diamond-cubic Ge in Fd-3m, Ti on Ge's site by r2SCAN meta-GGA => distance from the Ti atom to its nearest neighbour, Ge (charge 0) 2.46 Å, displacement of the Ti atom from the lattice site (charge 0) 0.91 Å